Calculated properties

TlCrS2 in R3m was studied in r2SCAN meta-GGA, where its theoretical density equals 6.42 g/cm3, its ΔE vs. competing phases equals 10 meV per atom and its cohesive energy per atom equals 3.71 eV per atom. RbZnVO₄ in P6₃ was studied in DFT (PBE), where its theoretical density equals 3.48 g/cm3 and its cohesive energy per atom equals 4.95 eV per atom. Within r2SCAN+rVV10, CsBiHgTe₃ in Cmcm is found to have a theoretical density of 6.87 g/cm3, a ΔE vs. competing phases of -22 meV per atom and a cohesive energy per atom of 2.51 eV per atom. Within r2SCAN meta-GGA, CrAs₂O₇ in P1 is found to have a theoretical density of 4.39 g/cm3, a ΔE vs. competing phases of 43 meV per atom and a cohesive energy per atom of 4.38 eV per atom. LuPdGa in P-62m was studied in r2SCAN meta-GGA, where its theoretical density equals 10.44 g/cm3, its ΔE vs. competing phases equals 15 meV per atom, its cohesive energy per atom equals 4.66 eV per atom and its density of states at the Fermi level equals 0.68 per eV per atom. Li₃Co₂Ga₄ in P3̄m1 was studied in r2SCAN meta-GGA, where its theoretical density equals 6.09 g/cm3, its ΔE vs. competing phases equals 69 meV per atom, its cohesive energy per atom equals 3.06 eV per atom and its density of states at the Fermi level equals 0.42 per eV per atom. Within r2SCAN meta-GGA, KMn₂RhO₆ in P6₃/mcm is found to have a theoretical density of 4.14 g/cm3, a ΔE vs. competing phases of -40 meV per atom and a cohesive energy per atom of 4.79 eV per atom. Within r2SCAN meta-GGA, orthorhombic SrCuO₂ is found to have a theoretical density of 5.34 g/cm3 and a cohesive energy per atom of 4.78 eV per atom. In experiments on it, the density is 5.32 g/cm³ (single crystal, X-ray density). Within r2SCAN+U, CrBTeO5 in P21/m is found to have a theoretical density of 4.70 g/cm3 and a ΔE vs. competing phases of 65 meV per atom. Cu₂ZnGa₂S₅ in C222₁ (nonmagnetic calculation) was studied in r2SCAN meta-GGA, where its theoretical density equals 4.35 g/cm3 and its cohesive energy per atom equals 3.74 eV per atom. Tl₈Bi₂O₇ in P2 was studied in r2SCAN meta-GGA, where its theoretical density equals 9.15 g/cm3, its ΔE vs. competing phases equals 49 meV per atom and its cohesive energy per atom equals 3.22 eV per atom. Rb₂Ge₂O₃ in R3̄m was studied in r2SCAN+rVV10, where its theoretical density equals 4.31 g/cm3, its ΔE vs. competing phases equals 73 meV per atom and its cohesive energy per atom equals 4.22 eV per atom.